First-principles data

PdMnTe₂ [R3m, rhombohedral], nanosheet, N = 3 layers by DFT-LDA → net magnetic moment 0.88 μB/atom
Co₃Mn₂Ge [P3̄m1, trigonal] by HSE06 hybrid DFT → net magnetic moment 1.82 μB/atom